At the LDA (VWN) level, SeTe in P4/mmm (remark: doubtful: it includes the strain energy of another functional's geometry) shows a mixing energy relative to Te and Se in the Cmmm structure of -0.296 meV atom⁻¹.